DFT results

[r²SCAN+rVV10] Li2TaNbO6 in R3: density = 6.11 g/cm³, energy above competing phases = 2 meV/atom, cohesive energy = 6.45 eV/atom
[r2SCAN meta-GGA] CuNbS2 in P63mc: formation energy = -0.98 eV/atom
[DFT (PBEsol)] Sr2Hf(CN2)4 in Pmna: volume = 16.2 Å³/atom
[r²SCAN+rVV10, averaged at 300 K] HgGeSe3 in C2221: mean hole mass = 0.77 mₑ
[r2SCAN meta-GGA] YGaTe in P-3m1: volume = 29.6 Å³/atom
[DFT (PBEsol)] Ga2O3 in Cc: largest longitudinal piezoelectric stress coefficient = 2.19 C/m², largest longitudinal piezoelectric strain coefficient = 21.9 pC/N, largest longitudinal piezoelectric voltage coefficient = 114.8 mV m/N, largest piezoelectric shear coefficient = 28.6 pC/N, hydrostatic piezoelectric coefficient = 13.3 pC/N, largest coupling of a longitudinal thickness vibration = 17.2 %
[DD-r²SCANH with spin-orbit coupling] orthorhombic ZnSiN2 in Pna21: calculated band gap = 5.56 eV
[r²SCAN+rVV10] NaCdIn2 in Cmcm: density = 6.04 g/cm³, cohesive energy = 2.11 eV/atom, states at Fermi level = 0.225 per eV per atom
[r2SCAN meta-GGA] Li2MgGeS4 in P-42m: highest vibration at Γ, without the longitudinal shift = 433 cm⁻¹, strongest Raman line between 120 and 400 cm⁻¹ = 365 cm⁻¹, scattering efficiency of the strongest Raman line between 120 and 400 cm⁻¹ = 261.9 10⁻⁹ per cm and steradian, scattering efficiency of all the Raman lines between 120 and 400 cm⁻¹, longitudinal ones aside = 428.4 10⁻⁹ per cm and steradian, share of the strongest Raman line between 120 and 400 cm⁻¹ in the spectrum's area = 58 %
[r2SCAN meta-GGA] BaMg2Ag4Si2 in P4/mmm: volume = 20.1 Å³/atom
[r2SCAN meta-GGA] LiZn2Al in Pmmn: volume = 14.4 Å³/atom
[HSE06 hybrid DFT] BiSbSe3 in Pmn21: calculated band gap = 0.59 eV
[HSE06 hybrid DFT] TlIBr2 in R-3m: calculated band gap = 2.33 eV
[r2SCAN meta-GGA] Sr2TiO3(TeO3) in R3: volume = 14.4 Å³/atom
[r²SCAN+rVV10] LaCuSi in P-6m2: field gradient Vzz at Cu = 9.92 10²¹ V/m², asymmetry η of the gradient at Cu = 0.00, quadrupole resonance frequency of ⁶³Cu = 26.40 MHz, quadrupole coupling of ⁶³Cu = 52.79 MHz
[r²SCAN+rVV10] PdSeF in P42/mmc: density = 5.70 g/cm³, energy above competing phases = 81 meV/atom, cohesive energy = 3.56 eV/atom, states at Fermi level = 0.30 per eV per atom
[r²SCAN+D4] Hf(CN2)2 in C2/m: volume = 12.7 Å³/atom
[DFT (PBEsol)] PtCd4 in Im-3m: density = 9.07 g/cm³, states at Fermi level = 0.25 per eV per atom
[r2SCAN meta-GGA] Li7Pd2 in P-3m1: phonon-limited resistivity at 300 K along the best direction in r2SCAN = 12.83 μΩ cm, ratio of the highest to the lowest resistivity by direction in r2SCAN = 1.21, phonon-limited resistivity at 77 K by Ziman's formula in r2SCAN = 2.26 μΩ cm, rise of the phonon-limited resistivity with temperature at 300 K in r2SCAN = 0.38 % per K, Drude lifetime of the electrons at 300 K in r2SCAN = 12.8 fs, plasma energy in r2SCAN = 5.14 eV
[r2SCAN meta-GGA] MgS2 in Pnma: density = 2.46 g/cm³, energy above competing phases = 85 meV/atom, cohesive energy = 3.57 eV/atom
[PBE, from the Fermi surface] YIrAl in Pnma: mean plasma frequency = 3.35 eV
[r²SCAN+U] tungsten dioxide in P63/mmc: density = 9.95 g/cm³, energy above competing phases = 163 meV/atom [measured: WO2 (δ, P21/c): density 10.82 g/cm³ (theoretical (X-ray) density)]
[r2SCAN meta-GGA] MgPd5Si in P4/mmm: formation energy = -0.60 eV/atom
[HSE06 hybrid DFT] K2AgBi in P63/mmc: calculated band gap = 0.00 eV
[r²SCAN, from the optical spectrum] CaAu2Ge2 in I4/mmm: plasma energy of the free electrons = 5.86 eV
[r2SCAN meta-GGA] WOsBe in Ima2: volume = 12.3 Å³/atom
[phonons alone in PBEsol, at 300 K] LuNiPH in P4/nmm: mean free path of electrons at 300 K = 5.7 nm
[r2SCAN meta-GGA] Cd3AsSeCl in Cm: formation energy = -0.64 eV/atom
[r2SCAN meta-GGA] Cs2BrClF2 in Cmmm: static dielectric constant = 9.8
[the Bethe-Salpeter equation (on r²SCAN's bands)] GeWO4 in P2/c: binding energy of the lowest singlet exciton by the Bethe-Salpeter equation = 0.379 eV, height of the first bright exciton above the lowest singlet = 0.000 meV, total oscillator strength of the first bright exciton = 1.11 per nm³, best-polarised oscillator strength of the first bright exciton = 3.3 per nm³, height of the lowest singlet exciton above the lowest triplet = 74.8 meV
[r²SCAN+D4] 2H epsilon-gallium selenide: density = 5.01 g/cm³, energy above competing phases = -92 meV/atom [measured: GaSe (hexagonal, layered): density 5.03 g/cm³]
[a fit to the RPA's screening (on r²SCAN's bands)] Zn2SeCl2 in I-4m2: inverse range of the screening = 1.24 Å⁻¹